DFT results

When the (321) surface plane of Cu1 Ta2 (space group I4/mcm, no. 140) is calculated with r²SCAN, the surface energy per unit area is 2.7 J m⁻².

We ran r2SCAN+rVV10 on the (10-13) surface plane of discandium carbide (Sc$_2$C) (space group P-3m1, no. 164) and found that its surface energy per unit area is 1.8 J m⁻².

When the (001) surface plane of Ag3 Hg2 In3 Te8 (space group P-4, no. 81) is calculated with r2SCAN+rVV10, the surface energy per unit area is 0.2 J m⁻².

We ran LDA on the (100) surface plane of titanium nitride (TiN) and found that its surface energy per unit area is 1.7 J m⁻².

When the (001) surface plane of Ag5 Ba2 S6 Y1 (space group C2/m, no. 12) is calculated with r2SCAN+rVV10 (remark: may be polar), the surface energy per unit area is 0.8 J m⁻².

When the (11-20) surface plane of Ca1 O8 P2 Sr2 (space group R-3m, no. 166) is calculated with r²SCAN, the surface energy per unit area is 0.8 J m⁻².

When the (100) surface plane of Cr3 N1 Rh1 (space group Pm-3m, no. 221) (without spin polarization) is calculated with r²SCAN, the surface energy per unit area is 2.5 J m⁻².

We ran r²SCAN on the (110) surface plane of Ag3 Se8 Sn4 (space group C2/m, no. 12) and found that its surface energy per unit area is 0.3 J m⁻².

When the (011) surface plane of Co1 Ir1 (space group Pmma, no. 51) is calculated with r²SCAN, the surface energy per unit area is 2.4 J m⁻².

When the (111) surface plane of O6 Sr2 Ta1 Tm1 (space group P2$_1$/c, no. 14) is calculated with r²SCAN, the surface energy per unit area is 1.3 J m⁻².

When the (20-3) surface plane of Al7 Gd8 Mo1 O24 (space group P-1, no. 2) is calculated with r²SCAN, the surface energy per unit area is 1.5 J m⁻².

When the (12-32) surface plane of tricalcium aluminate (Ca$_3$Al$_2$O$_6$) (space group R3, no. 146) is calculated with r2SCAN+rVV10, the surface energy per unit area is 1.5 J m⁻².

When the (112) surface plane of Al1 Hf1 Mo1 (space group Cmcm, no. 63) is calculated with r²SCAN, the surface energy per unit area is 2.3 J m⁻².

We ran r2SCAN+rVV10 on the (411) surface plane of Cu8 Ga1 (space group I4/mmm, no. 139) and found that its surface energy per unit area is 1.9 J m⁻².

When the (001) surface plane of Sb1 Sc1 Zr2 (space group P4$_2$/mmc, no. 131) is calculated with r²SCAN, the surface energy per unit area is 1.3 J m⁻².

When the (010) surface plane of In3 La2 Sn3 (space group Pmmm, no. 47) is calculated with r²SCAN, the surface energy per unit area is 0.8 J m⁻².